Computed values

formula & space group & system & method & remark & result \\
\hline
polar orthorhombic (Pca21) Hf0.5Zr0.5O2 with Ca on 3.12% of the cation sites, compensating vacancies on 1.56% of the O sites and uncompensated vacancies on 1.56% of the O sites & - & stress-free, one quasi-random Zr16Hf15CaO62 cell, single domain, axis 1 the long one and 3 along the polarization as counted from fluorite & DFT (LDA) & not checked against measurements & elastic stiffness coefficient c11 (Voigt notation) 393 GPa; elastic stiffness coefficient c22 (Voigt notation) 397 GPa; elastic stiffness coefficient c33 (Voigt notation) 386 GPa; elastic stiffness coefficient c23 (Voigt notation) 140 GPa; elastic stiffness coefficient c13 (Voigt notation) 134 GPa; elastic stiffness coefficient c12 (Voigt notation) 164 GPa \\
solid Re(Et)O3 & - & molecular crystal, space group P21/c, 4 formula units per primitive cell & r²SCAN-D4//rev-vdW-DF2 & the same calculation in rev-vdW-DF2 missed its lab check on differences between like compounds & electronic sublimation energy (no vibrational corrections) 74.7 kJ/mol; ΔH_subl at T = 298 K 70.4 kJ/mol; D4 term of the sublimation energy excluding zero-point and thermal effects 32.3 kJ/mol \\
breakup of surface-bound CH₃OH into adsorbed CH₃ and OH fragments on the (0001) face of ruthenium already carrying 5.9 CO per square nanometer & - & 1.02 nm² cell & optB88-vdW//rev-vdW-DF2 & the same calculation in rev-vdW-DF2 missed its lab check on clean surfaces' barriers & transition-state energy relative to the adsorbed reactant 1.81 eV; Ea of the reverse step, with the products adsorbed apart as the reference 2.42 eV; transition-state energy referenced to the vapour-phase reactant 0.74 eV; transition-state energy relative to that on the clean surface, both referenced to the gas phase -0.14 eV \\
β-silicon nitride & P6₃/m, no. 176 & defect pair of a N vacancy and a H interstitial, on the N site with 3 Si neighbours at a mean 1.73 Å, net spin 1 μB at charge +1 and 0 μB at charge 0, in a metastable form at charge 0 & hybrid DFT (HSE06) & one charge is never the lowest (negative U); such energies were too low in their lab check & photon energy of vertical emission on electron capture at charge +1, if radiative 2.46 eV; vertical absorption energy for exciting an electron from the defect at charge 0 to the conduction band 5.34 eV; vertical emission energy for recombination of a valence band hole with the defect in charge state 0 0.42 eV; E_abs for hole photoemission to the valence band from q = +1 (vertical) 3.31 eV \\
amorphous phase of In-Ga-Zn-O with 2:1:3 cation stoichiometry & - & In atom (bonded to 5 O; 3.53 Å from the defect) at an O vacancy (charge 0; the missing O was bonded to 1 Ga and 2 Zn; nearest metals Ga at 1.4 Å, Zn at 1.5 Å, Zn at 2.1 Å, Zn at 3.1 Å and In at 3.5 Å) & DFT (r2SCAN) & such values missed their lab check, which had only other elements; a learned potential made the glass & ¹¹⁵In NQCC (C_Q) -291 MHz; ηQ 0.62 \\
cadmium telluride (CdTe) & - & Ge at the Cd position, net spin 0 μB at charge +2 and 1 μB at charge +1 & HISS & such values missed their lab check & energy released on relaxing charge state +2 from the equilibrium geometry of charge state +1 to its own 0.42 eV; Huang–Rhys factor in charge state +2, starting from the geometry of charge state +1 28; effective phonon energy ħΩ in charge state +2, along the +2/+1 configuration coordinate 14 meV; energy released on relaxing charge state +1 from the equilibrium geometry of charge state +2 to its own 0.44 eV; Huang–Rhys factor in charge state +1, starting from the geometry of charge state +2 32; effective phonon energy ħΩ in charge state +1, along the +2/+1 configuration coordinate 14 meV \\
bare Rh(111) & - & surface Rh atom (bonded to 9 Rh, and to C of the adsorbate; 0.2 Å above the adsorbate-free surface's top heavy atom) beside reacted Cr(CO)6 (split into C4CrO4 (on Rh) and 2 × CO (on Rh)), coverage 1.01 per nm² & RPBE ΔSCF on r²SCAN+rVV10 geometries & its lab check passed, but had no case like this; other products may be lower & EB(Rh 3d5/2) (EF = 0, calibrated to one experimental line) 307.63 eV; Rh 3d5/2 binding energy shift relative to the substrate peak 0.41 eV \\
the gas-phase protolysis BF(CH3)2 + HF → BF2CH3 + CH4 & - & - & r²SCAN-D4//ωB97X-D3(BJ) & the same calculation in ωB97M-V missed its lab check on activation energies & enthalpy barrier at 298 K with respect to the free reactants on the singlet potential energy surface 68.1 kJ/mol \\
amorphous GaZnO_x (Ga/Zn = 1/5) & - & Zn atom (bonded to 5 O; to 4 O without the defect; 2.95 Å from the defect) at an O vacancy holding two H (charge +2; as one H on metal and a hydroxyl; the missing O was bonded to 1 Ga and 3 Zn; nearest metals Ga at 1.7 Å, Zn at 2.1 Å, Zn at 2.1 Å, Zn at 2.3 Å and Zn at 3.4 Å) & DFT (r2SCAN) & such values missed their lab check; a learned potential made the glass & ⁶⁷Zn quadrupole coupling C_Q (eQV_zz/h) 22.4 MHz; ηQ 0.65 \\
magnesium aluminate spinel & Fd-3m, no. 227 & Au interstitial & G0W0@r²SCAN + r²SCAN relaxation energies & a lower state may be missing; spin-orbit coupling matters here, and is left out; less sure for a partly filled d or f shell; a charge may not be stable; an unsure finite-size correction; the carriers may be the host's own; the host's gap may be too narrow; not converged with the cell's size; not checked against measurements & E(5+/4+) - E_VBM 0.51 eV \\
a single In adatom on Fe(100) & - & - & RPBE & the same calculation in r2SCAN+rVV10 missed its lab check on metal adatoms & adsorption energy referenced to the isolated gas-phase atom (negative if bound) -2.323 eV \\
tetragonal hafnium silicate (HfSiO₄) & I4₁/amd, no. 141 & Co at the Hf position, charge +1, spin 3, about C1 symmetry, nucleus: O with 1 Si at 1.64 Å, 1 Co at 1.93 Å and 1 Hf at 2.28 Å, 1.93 Å from the atom with the most spin & hybrid DFT (HSE06) & a lower, rearranged state exists; the ground state is unsure & Np↑ − Np↓ in the atom's PAW sphere 0.131 electrons \\
pristine Ir(111) & - & band of the antisymmetric deformation of CH3 bonded to C (4 modes per cell) at the reacting site before the step ZnEt* → Zn* + Et* (earlier: ZnEt2 dissociates at its bond to Et), 1.0 nm² cell & rev-vdW-DF2 & such values missed their lab check in r2SCAN+rVV10 & intensity-weighted band centre (harmonic) 1415 cm-1 \\
HfZrO4 & Pc & C on O's site next to Mg on Hf's site, an ordered alloy, in its lowest form at each charge & hybrid DFT (HSE06) & not checked against measurements & relaxation volume (charge state -1, electron reservoir at the VBM) 5.9 Å3; Ω_rel for q = -1 with EF at the conduction-band minimum 4.1 Å3 \\
transition state of the gas-phase addition Mo((CH3)3CN)2Cl2 + N2H4 → Mo((CH3)3CNH)((CH3)3CN)(NH2NH)Cl2 & - & singlet path & ωB97X-V & - & magnitude of ν_imag 1589 cm-1; total Hirshfeld charge of the reactant 1 fragment -0.15 e \\
reaction Mo((CH3)3CN)2(N(CH3)2)2* → Mo(CH3C(CH2)(CH3)N)((CH3)3CN)(N(CH3)2)2* + H* on Si-terminated tetragonal MoSi2(112) precovered with 1.8 (CH3)3CN per nm² & - & 1.65 nm² cell & RPBE//rev-vdW-DF2 & the surface itself rearranges; the reactant is unbound in this method, so this means little & transition-state energy relative to the adsorbed reactant 2.13 eV \\
alpha-quartz silica & P3₂21, no. 154 & defect pair of Zr at the Si position and Zr at the Si position, net spin 1 μB at charge +1 and 0 μB at charge 0 & hybrid DFT (HSE06) & it has rearranged away from the named sites; the pair isn't bound at some charges; such values missed their lab check & energy released on relaxing charge state 0 from the equilibrium geometry of charge state +1 to its own 2.14 eV \\
MoO₂Br₂ on the Si-terminated (110) surface of Mo₃Si precovered with 17.7 Mo/nm² & - & 1.35 nm² cell & RPBE//rev-vdW-DF2 & the same calculation in rev-vdW-DF2 missed its lab check on clean surfaces; it may split as it lands & adsorbate binding energy (negative = attractive) -5.72 eV \\
thermal ALD of TiSi on Si-terminated TiSi(210) (axes b < c < a) from TiBr4, then Si2Cl6, then H2 & - & doses: 10 Pa for 2 s then 100 Pa for 10 s then 100 Pa for 10 s, with 5 s purges & a mean-field microkinetic model on rev-vdW-DF2 (worse than guessing on published processes) & this model missed its lab check; some by-products' volatility is assumed; no growth of TiSi; that may be false, as this functional puts deposition too far uphill; not yet steady & net number of Si atoms deposited per unit area per cycle at 300 °C 0.00 atoms/nm²; net number of Ti atoms deposited per unit area per cycle at 300 °C 0.00 atoms/nm² \\
zinc oxide (ZnO) & - & Sb at the Zn position, charge +2, 1 unpaired electron, no free-carrier scattering, 1e20 defects/cm³ & HSE06 (partly with r²SCAN force constants) + T-matrix and Boltzmann transport & the same calculation in r2SCAN missed its lab check on dopants that give free carriers; the defect's scattering is probably a little low; leaves out scattering by the defect's spin or reorientation; the longest shear waves are probably too slow & mean phonon-defect scattering rate τ⁻¹ at 0.5 THz from the force-constant perturbation VK alone 2.1 ns⁻¹; mean phonon-defect scattering rate τ⁻¹ at 1 THz from the force-constant perturbation VK alone 40 ns⁻¹ \\
uncoated NiAl(110) substrate & - & ordered monolayer of the sulfonic acid C8H18O3S (R-SO3H → RSO3* + ½ H2, R = octyl), 3.46 molecules per nm², 2 per cell & BEEF-vdW on rev-vdW-DF2 geometries & this kind of calculation missed its lab check; such changes were mostly too negative & overlayer-induced change in work function ΔW -0.68 eV \\
MgZnSe2 & P-4m2 & vanadium (V, which isn't a vacancy) on Mg's site, an ordered alloy & r²SCAN+rVV10 & - & Bader charge of the V atom in charge state +2 1.49 e; Bader charge of the V atom in charge state +1 1.43 e; Bader charge of the V atom in charge state 0 1.24 e \\
two GaSe-type In₂SSe layers, Se-In-In-S (from the bottom) on S-In-In-Se (from the bottom), AbbA BaaB stacked & - & sites lettered from the bottom, anions in capitals & DFT (LDA) & not checked against measurements & van der Waals gap (distance between facing atomic planes) 2.975 Å; rigid-layer shear (C) mode frequency 12.8 cm-1; rigid-layer breathing mode frequency 26.4 cm-1 \\
CH₃C(CH₂)N* → CH₂C(CH₂)N* + H*, Al/Cu-terminated η2-CuAl(001), axes b < c < a & - & - & r²SCAN+rVV10//rev-vdW-DF2 & the same calculation in rev-vdW-DF2 missed its lab check; the barrier may be too low, as DFT didn't follow the whole path & transition-state energy relative to the adsorbed reactant 1.20 eV \\